DFT results

According to r2SCAN, Sc2MgHfN (space group P4/mmm, #123) has a resistivity times mean free path along worst axis of 23.6 ×10⁻¹⁶ Ω m².
At the r2SCAN+rVV10 level, Ba2MnGaSe5 (space group Cmc2_1, #36) shows a plasma frequency of 0.84 eV, a rms Fermi velocity of 1.68 ×10⁵ m/s, a resistivity times mean free path of 127 ×10⁻¹⁶ Ω m², a lowest plasma frequency of 0.43 eV, a highest plasma frequency of 0.99 eV and a resistivity times mean free path along best axis of 89.4 ×10⁻¹⁶ Ω m².
According to r2SCAN, MgNi4B4 (space group P4_2/n, #86) has an electrons per atom (filled shells, Ni 3d) of 8.7, a band centre from the Fermi level (filled shells, Ni 3d) of -3.09 eV, an electrons per atom (filled shells, B 2p) of 2.8 and a band centre from the Fermi level (filled shells, B 2p) of -5.06 eV.
According to r2SCAN+rVV10, KHg(CN)2I (space group Cmcm, #63) has a bulk over shear modulus of 2.51, a longitudinal sound speed of 2.63 km/s, a transverse sound speed of 1.34 km/s, a mean sound speed of 1.50 km/s, a Debye temperature of 155 K and a minimum lattice thermal conductivity of 0.36 W/(m K).
According to r2SCAN+rVV10, 1T-platinum diselenide (space group P-3m1, #164) has an interband ε2 (3 eV) of 20 and an interband ε2 (5 eV) of 4.7.
At the r2SCAN level, Sc2RuGaC (space group P4/mmm, #123) shows an interband ε2 (3 eV) of 16 and an interband ε2 (5 eV) of 8.9.
At the r2SCAN+U shifted to the HSE06 gap level, ZnMnO(AsO4) (space group Pnma, #62) shows a refractive index at 589 nm (along a) of 1.86, a refractive index at 589 nm (along b) of 2.05 and a refractive index at 589 nm (along c) of 1.94.
According to GW (G₀W₀@r2SCAN), Zn2GeSe4 (space group I-42m) has a theoretical least direct gap of 2.87 eV, a quasiparticle weight at valence top of 0.77, a quasiparticle weight at conduction bottom of 0.79, a theoretical band gap with spin-orbit coupling of 2.76 eV and a theoretical least direct gap with spin-orbit coupling of 2.76 eV.
According to r2SCAN, Y2CuIn (space group Fm-3m) has an interband ε2 (0.5 eV) of 38, an interband ε2 (0.75 eV) of 46, an interband ε2 (1 eV) of 18, an interband ε2 (1.25 eV) of 21, an interband ε2 (1.5 eV) of 20 and an interband ε2 (2 eV) of 15.
At the r2SCAN level, CsNa2CrH6 (space group Pnnm, #58) shows a formation energy of -0.24 eV per atom.
At the r2SCAN level, Y2PS (space group P4/mmm) shows a mean Bader basin volume (Y) of 15.1 Å³, a mean Bader basin volume (P) of 30.4 Å³ and a mean Bader basin volume (S) of 27.3 Å³.
According to r2SCAN, CaAuO2 (space group C2/m, #12) has an electrons per atom (filled shells, Au 5d) of 9.1, a band centre from the valence band top (filled shells, Au 5d) of -3.42 eV, an electrons per atom (filled shells, O 2p) of 5.1 and a band centre from the valence band top (filled shells, O 2p) of -3.21 eV.
At the r2SCAN level, TiFePtAl (space group F-43m, #216) shows an elastic constant (C11) of 255 GPa, an elastic constant (C12) of 140 GPa and an elastic constant (C44) of 108 GPa.
At the r2SCAN+rVV10 level, K2TlTe2 (space group Ibam, #72) shows a resistivity times mean free path along worst axis of 284 ×10⁻¹⁶ Ω m².
At the r2SCAN level, LaCu2PuO2S2 (space group P4mm, #99) shows a mean Bader charge (La) of 2.03 e, a mean Bader charge (Cu) of 0.43 e, a mean Bader charge (Pu) of 2.01 e, a mean Bader charge (O) of -1.32 e and a mean Bader charge (S) of -1.13 e.
At the HSE06 level, Ca4TiSn3Si4O20 (space group P-1, #2) shows a theoretical band gap of 5.15 eV.